Rb2TiW3O12 (C2) by DFT (r2SCAN) -> Ti quadrupolar coupling constant C_Q (absolute value) 6.13 MHz, highest Ti NQR frequency 1.28 MHz
Y₆TeS₁₂ (No. 148) by DFT (r2SCAN) -> Y 4d partial density of states at the Fermi level per eV per Y atom 0.031, Te 5s partial density of states at the Fermi level per eV per Te atom 0.017, Te 5p partial density of states at the Fermi level per eV per Te atom 0.005, S 3p partial density of states at the Fermi level per eV per S atom 0.21
Ir₂RhMg₅ (No. 55) by DFT (r2SCAN) -> electric field gradient V_zz at Rh 8.44 ×10²¹ V/m², η_Q(Rh) 0.35
Mn7SbO8(AsO4) (Imma) by r2SCAN+U -> density of states effective mass for electrons 0.28 m0, electron effective density of states (Nc) at 300 K 3.6e+18 per cm³, energy separation to the next conduction band of the same spin 1.63 eV, exchange splitting between the conduction band minima of the two spin channels 0.04 eV, valence-band hole effective mass 11 m0, density of states effective mass of holes 7.4 m0
Tl2LaCeS4 (P2/m) by r2SCAN+rVV10 -> energy above the convex hull 5 meV per atom, cohesive energy E_c 4.90 eV/atom, density ρ 5.95 g/cm3, E_form (SOC) -1.666 eV/atom
Al₅Ni₂Y (No. 139) by DFT (r2SCAN) -> average Bader charge of Y 1.28 e, average Bader charge of Ni -2.32 e, average Bader charge of Al 0.67 e
NbTiAs (No. 59) by DFT (r2SCAN) -> unscreened Drude ħω_p 3.41 eV, minimum Drude plasma frequency over polarization directions 2.64 eV, lowest-energy plasmon 19.71 eV, solar energy absorption of an opaque layer 41 %, daylight transmittance of a 10 nm film 20 %, spectral width of the hyperbolic regime 0.00 eV
C7H17NO2Si (P21) by r2SCAN+rVV10 -> hole mass along the b-axis 9.4 m0, hole effective mass along a 20 m0